DFT results

| crystal | system | method | remark | result |
|---|---|---|---|---|
| the reaction CH3CH2OH* + F* → CH3CH2O* + HF* on Mo(110) precovered with 10.7 F per nm² | 1.12 nm² cell | r2SCAN+rVV10//rev-vdW-DF2 | the same calculation in rev-vdW-DF2 missed its lab check on clean surfaces' barriers; an adsorbed state may be short-lived; the layer has a lower arrangement that the search missed | transition-state energy relative to the separately adsorbed products 0.84 eV |
| decomposition of adsorbed Ru(PF3)5 to adsorbed Ru(PF3)4 and adsorbed PF3 on Ru(0001) with 3.8 preadsorbed N atoms per nm² | simulation cell of 1.59 nm² in the surface plane | optB88-vdW//rev-vdW-DF2 | the same calculation in rev-vdW-DF2 missed its lab check on clean surfaces' barriers; an adsorbed state may be short-lived; the barrier may be too high, as the path starts above the reactants' lowest state; further bonds break past the saddle | transition-state energy relative to the separately adsorbed products 2.97 eV |
| surface reaction CH3OH_ads → CH2OH_ads + H_ads on Rh(111) with 7.0 × 10¹⁴ cm⁻² of preadsorbed Cl | simulation cell of 1.01 nm² in the surface plane | RPBE//rev-vdW-DF2 | - | transition-state energy relative to the separately adsorbed products 0.44 eV; TS energy vs. gas-phase reactant 1.57 eV; ETS(covered) − ETS(clean), both relative to the gas phase 0.71 eV |
| dissociation of adsorbed MoOCl4 into adsorbed MoOCl3 and Cl on O-covered, Si-terminated tetragonal MoSi2(112) (12.1 O nm⁻²) | simulation cell of 1.24 nm² in the surface plane | RPBE//rev-vdW-DF2 | the surface itself rearranges; it may split as it lands; the layer has a lower arrangement that the search missed; may include a further rebuilding of the surface; the products may have a lower form, or attract; the top lies below the separated reactants or products | transition-state energy relative to the separately adsorbed products -0.24 eV |